DFT results

* K2Au2GeSe4, film, in (010) orientation,, about 10 Å thick (on the ordered crystal's own axes), with S for the outermost Se: PW91 ionisation energy 5.07 eV
* InBP2 (space group #156), (11-20) surface, 3.7 Å film: PBE+D3(BJ) ionisation energy 5.26 eV